Computed values

With r2SCAN, we obtain for orthorhombic Cr₂V₂C₃ [Cmcm] a ρ of 6.12 g/cm^3, a decomposition energy ΔEd (compound minus competing phases) of 94 meV per atom, an energy of cohesion of 5.85 eV/atom and a total DOS at the Fermi energy of 0.51 per eV per atom.

Experiment gives MoN (hexagonal) a density of 9.2 g/cm³ (298 K). Calculations on MoN [P63/mmc] with r2SCAN yield a ρ of 9.14 g/cm^3, an energy of cohesion of 5.71 eV/atom and a total DOS at the Fermi energy of 0.34 per eV per atom.

Calculations on Ca2SbF [Pmmn] with r2SCAN yield a ρ of 3.62 g/cm^3, a decomposition energy ΔEd (compound minus competing phases) of 79 meV per atom and an energy of cohesion of 4.19 eV/atom.

Calculations on monoclinic Sb₆O₁₃ [Cm] with r2SCAN+rVV10 yield a ρ of 5.62 g/cm^3, a decomposition energy ΔEd (compound minus competing phases) of 54 meV per atom and an energy of cohesion of 4.32 eV/atom.

In experiments on PrSi (Pnma), the density is 5.837 g/cm³ (X-ray). Calculations on orthorhombic praseodymium monosilicide (PrSi) [Pnma] with r2SCAN yield a ρ of 5.66 g/cm^3, a decomposition energy ΔEd (compound minus competing phases) of -38 meV per atom and a total DOS at the Fermi energy of 0.66 per eV per atom.

With r2SCAN, we obtain for orthorhombic PbBa [Cmcm] a ρ of 6.85 g/cm^3, a decomposition energy ΔEd (compound minus competing phases) of -56 meV per atom, an energy of cohesion of 3.22 eV/atom and a total DOS at the Fermi energy of 0.28 per eV per atom.

Calculations on orthorhombic Hf₂ScN [Cmmm] with r2SCAN yield a ρ of 9.74 g/cm^3, a decomposition energy ΔEd (compound minus competing phases) of 131 meV per atom, an energy of cohesion of 6.35 eV/atom and a total DOS at the Fermi energy of 0.71 per eV per atom.

With r2SCAN+rVV10, we obtain for triclinic CdKGeAs₂ [P-1] a ρ of 4.79 g/cm^3, a decomposition energy ΔEd (compound minus competing phases) of -23 meV per atom and an energy of cohesion of 2.88 eV/atom.